{"formula": "ScAu₂Si", "sg": "Cmcm", "case": "(001) surface plane, 10.4 Å thick film", "xc": "PET-MAD-S 1.6 (machine-learned potential)", "surface energy σ [J m⁻²]": 1.6}